With HSE06-D3(BJ)//r²SCAN+rVV10 with a ωB97M-V cluster correction, we obtain for the reaction ZrCl4 → ZrCl3* + Cl* (dissociative adsorption) on SiO$_{2}$(0001) (α-quartz, bare, siloxane termination) (in-plane supercell area of 1.44 nm²) (remark: r2SCAN+rVV10 missed its lab check on barriers; another bond may react more easily; may be largely strain) a reverse barrier of 0.01 eV.